r2SCAN with HSE06 band edges predicts that HfC/BeTe(001) (remark: this method failed a lab check: a barrier's change between two contacts on one III–V crystal; this method failed a lab check: a barrier's change between two nitrides or other such compounds on Si or Ge) has a Φ<sub>Bn</sub> of 0.822 eV and a Φ<sub>Bp</sub> of 1.59 eV.